HISS predicts that SnIn4Se7 in P-3m1, #164 has a computed band gap E_g of 0.00 eV.
HSE06 gives Mg4IrNiIn2 in P-6m2, #187 a computed band gap E_g of 0.00 eV.